Calculated properties

With r2SCAN, we obtain for In2ZrTe3 (010) (C2/m, no. 12) (19.2 Å film) a surface energy of 0.49 J/m².
With PBEsol, we obtain for AgCu (11-20) (R-3m, no. 166) (6.9 Å film) a surface energy of 1.30 J/m².
With BEEF-vdW, we obtain for Sn6S2SeTe3 (010) (C2/m, no. 12) (6.4 Å film) (remark: doubtful: it includes the strain energy of another functional's geometry) a surface energy of 0.45 J/m².
Calculations on Ni8Cu (110) (I4/mmm, no. 139) (5.2 Å film) with MEAM (force field) yield a surface energy of 1.93 J/m².
Calculations on IrIn5 (100) (I4/mcm, no. 140) (10.6 Å film) with optB88-vdW (remark: doubtful: it includes the strain energy of another functional's geometry) yield a surface energy of 0.65 J/m².
Calculations on the (110) surface of NpTe (Fm-3m) (8.6 Å film) with r2SCAN+SOC (remark: doubtful: it includes the strain energy of another functional's geometry) yield a surface energy of 0.45 J/m².
Calculations on the (0001) surface of Pd2Sn3 (P63/mmc) (13.0 Å film) with PBEsol yield a surface energy of 0.92 J/m².
With HSE06, we obtain for the (11-20) surface of ScInAl (P-6m2) (11.6 Å film) (remark: doubtful: it includes the strain energy of another functional's geometry) a surface energy of 0.89 J/m².
With LDA, we obtain for the (11-20) surface of InAl3As4 (P3m1) (8.2 Å film) (remark: doubtful: it includes the strain energy of another functional's geometry) a surface energy of 0.75 J/m².
With LDA, we obtain for Ag7Cu (100) (Cmmm, no. 65) (11.7 Å film) (remark: doubtful: it includes the strain energy of another functional's geometry) a surface energy of 1.36 J/m².
Calculations on WNiAl (010) (Cmmm, no. 65) (14.7 Å film) with PBEsol yield a surface energy of 3.34 J/m².
Calculations on SrRuRhP2 (100) (I-4m2, no. 119) (7.9 Å film) with HSE03 (remark: doubtful: it includes the strain energy of another functional's geometry) yield a surface energy of 1.41 J/m².